Computed values

formula & space group & case & theory & remark & result \\
\hline
hexagonal Ge3Nb3Ti2 & #193 & Hf atom occupying a Ti lattice site, 1/8 substitution & r2SCAN+SOC & - & density of states within about 0.4 eV of the Fermi level 0.828 states/eV per atom \\
orthorhombic CNNbZr & #25 & neutral Zr monovacancy (next to 2 C and 4 N), calculated in a cell of 32 atoms & LDA & - & density of states within about 0.4 eV of the Fermi level 0.331 states/eV per atom \\
Ag4Sn2Se5 & P-1 & S substituting for Se (next to 6 Sn), 1 in 15 & HSE06 & - & density of states within about 0.4 eV of the Fermi level 0.411 states/eV per atom \\
LuCuIn & P31m & Ca substituting for Lu, 1 in 9 & r2SCAN & - & density of states within about 0.4 eV of the Fermi level 0.390 states/eV per atom \\
V4CP2N & P-3m1 & O substituting for N, 1 in 4 & optB88-vdW & - & density of states within about 0.4 eV of the Fermi level 0.652 states/eV per atom \\
rhombohedral PRh4Si & #166 & - & r2SCAN+D3(BJ)-ATM & - & density of states within about 0.4 eV of the Fermi level 0.497 states/eV per atom \\
tetragonal Sn9SrY2 & #123 & Hf atom occupying an Y lattice site, 1/4 substitution & HSE06 & - & density of states within about 0.4 eV of the Fermi level 0.433 states/eV per atom \\
LaAuZnAs2 & P3m1 & Ga substituting for Zn, 1 in 9 & HSEsol & - & density of states within about 0.4 eV of the Fermi level 0.112 states/eV per atom \\
orthorhombic Cu5GePd6 & #71 & neutral Pd-on-Cu antisite (next to 6 Cu and 8 Pd), calculated in a cell of 24 atoms & optPBE-vdW & - & density of states within about 0.4 eV of the Fermi level 0.338 states/eV per atom \\
inverse spinel NiFe2O4 & Imma & neutral Fe vacancy (4-fold site), 28-atom cell & PBEsol & doubtful & density of states within about 0.4 eV of the Fermi level 0.491 states/eV per atom; spin polarisation near the Fermi level -89.78 %; net spin moment of the cell 14 μB; largest spin moment on one atom 3.345 μB \\
tetragonal Pd6ZnZr & #123 & neutral Pd monovacancy (site 2 of 2), calculated in a cell of 32 atoms & optB88-vdW & - & density of states within about 0.4 eV of the Fermi level 0.570 states/eV per atom \\
tetragonal AgSn2 & #139 & - & PBEsol & doubtful: it relaxed to a cell whose proportions differ from the given one's by over 8% & density of states within about 0.4 eV of the Fermi level 0.392 states/eV per atom \\